First-principles data

gaseous Mo(OMe)4, name: tetramethoxomolybdenum | ωB97X-D3(BJ) (remark: a ground state's spin is unsure) | distance from the molybdenum centre to a ligand oxygen atom: 1.860 Å | smallest oxygen–molybdenum–oxygen angle: 95 deg | largest O–Mo–O bond angle: 142 deg
gaseous MoO(NMe2)4 | PBE0-D3(BJ) | Mo-O bond length (central atom to ligand): 1.684 Å | shortest centre–ligand Mo–N bond length: 1.960 Å | longest Mo-N bond length, centre to ligand: 2.020 Å | IAO partial charge of the central Mo atom: 1.58 e | central-atom Mo charge from Bader charge analysis: 2.49 e
transition state of the gas-phase oxygen transfer MoO2Br2 + CO → MoOBr2 + CO2, triplet channel | ωB97X-D3(BJ) | breaking molybdenum–oxygen bond distance: 1.93 Å | Mayer bond order (MBO) of the Mo–O bond being broken: 0.84 | forming C–O bond length: 1.86 Å | forming-bond C-O Mayer BO: 0.32
second intermediate in the aqueous cleavage of the Mo-O bond of MoO2(OH)-OMoO2OH (a cluster model of MoO3) by acetic acid, 3 further explicit waters, etchant at 1 mol/L, a path on which the metal first binds the new group; at this point: with the bond whole and a new group other than water on the metal | B3LYP-D4/C-PCM | length of the Mo–O bond to the leaving group: 2.003 Å
gaseous MoOBr2, name: dibromooxomolybdenum | ωB97X-D3(BJ) | d(Mo–O): 1.637 Å | distance from the molybdenum centre to a ligand bromine atom: 2.408 Å | angle between two Mo–Br bonds: 120 deg | Br-Mo-O bond angle: 120 deg
homogeneous gas-phase protolytic reaction between MoCl5 and HCOOH producing Mo(HCOO)Cl4 and HCl | ωB97X-V | new Mo–O bond length in the first product: 2.08 Å | Mayer bond index for the Mo-O bond formed in the first product: 1.16 | Hirshfeld charge q(Mo) in the first product: 0.71 e
first activated complex formed as H3PO4 splits the molybdenum–oxygen bond of MoO2(OH)-OMoO2OH (a cluster mimicking MoO3) in aqueous solution, 3 further explicit waters, etchant at 1 mol/L, a path on which the metal first binds the new group; at this point: Mo-O forms | B3LYP-D4/C-PCM | length of the Mo–O bond to the leaving group: 1.868 Å | abs(ν_imag): 36 cm⁻¹ | forming Mo–O bond distance: 3.146 Å | entering group–reaction centre–leaving group angle: 75 deg
the gas-phase reaction MoOF4 + Si(OH)2(OSiH3)2 → MoO(OSi(OH)(OSiH3)2)F3 + HF, second reactant: a molecular model of a geminal silanol; surface modeled: silica | ωB97X-D3(BJ) (remark: the new group bends back onto the metal, which a surface may not allow) | new Mo–O bond length in the first product: 1.87 Å | Mayer bond index for the Mo-O bond formed in the first product: 0.96 | Hirshfeld charge q(Mo) in the first product: 1.05 e